Simulation summary

r2SCAN+rVV10 run on 2H-WTe2 (space group P63/mmc) finished: bulk modulus K = 41 GPa
r2SCAN with spin-orbit coupling in second variation run on CoZn3 (space group P63/mmc) finished: orbital magnetic moment of the most magnetic atom (r2SCAN) = 0.077 μ_B
DFT-PBEsol run on hexagonal intermetallic LaRhIn (space group P6̄2m) finished: bulk modulus K = 96 GPa
DFT-r2SCAN run on MnRu2Al3 (space group P4/mmm) finished: G = 112 GPa, tensile modulus = 273 GPa
r2SCANh run on orthorhombic RbCuZrS₃ (rubidium copper zirconium sulfide) (space group Cmcm) finished: formation energy = -1.53 eV/atom
DFT-r2SCAN run on monoclinic TaCo₂B₂ (tantalum cobalt boride) (space group C2/m), (112) facet finished: E_vac − E_F = 4.85 eV
DFT-r2SCAN run on ThMo2Si2C (space group P4/mmm) finished: net spin moment = 0.00 μB per atom
PBEsol+DMFT at 600 K with U = 2.1 eV and J = 0.48 eV, paramagnetic run on Sr4Nb3O10 (space group I4/mmm), u: 2.1, j: 0.48, double counting: following, bands: pbesol, kelvin: 600 finished: band gap of the paramagnetic state from DMFT = 0.0 eV, mass renormalisation factor within DMFT = 1.18, coefficient of the T-linear electronic heat capacity per formula unit in DMFT = 14.3 mJ/(mol K²), maximum single-axis long-lived local moment of the paramagnetic phase from DMFT = 0.25 μ_B, largest equal-time local moment along one axis in DMFT = 1.50 μ_B
DFT-r2SCAN run on Y3Ag2 (space group P4/mbm), no spin finished: formation energy = -0.21 eV/atom
r2SCAN+U run on triclinic Mn₂FeMoO₆ (manganese iron molybdenum oxide) (space group P1) finished: cell volume per atom = 11.0 Å³/atom
DFT-r2SCAN run on cubic intermetallic Mn₇Fe (space group Im3̄m) finished: cell volume per atom = 13.7 Å³/atom
r2SCAN+DMFT at 600 K, paramagnetic run on orthorhombic YTaN₂ (yttrium tantalum nitride) (space group Pnma) finished: mass renormalisation factor within DMFT = 1.04, coefficient of the T-linear electronic heat capacity per formula unit in DMFT = 0.9 mJ/(mol K²), instantaneous local moment from dynamical mean-field theory = 1.54 μ_B, long-lived local magnetic moment (DMFT) = 0.00 μ_B, band gap of the paramagnetic state from DMFT = 0.0 eV
the RPA on the spins' coupling (on r2SCAN+U's orbitals) run on zinc-blende MnTe finished: RPA energy difference ΔE = E(AFM) − E(FM) = -57 meV per magnetic atom, RPA superexchange coupling across one anion = -7.1 meV
r2SCAN+U run on triclinic LiMo₈O₄₄P₈ (space group P1̄) finished: formation energy = -2.17 eV/atom
r2SCAN0 run on monoclinic GeMoO₄ (space group C2/m) finished: calculated E_g^dir = 2.87 eV, density ρ = 6.46 g/cm³
r2SCAN+U run on monoclinic Ba₂Ti₃O₈ (barium titanium oxide) (space group C2/c) finished: bulk modulus K = 96 GPa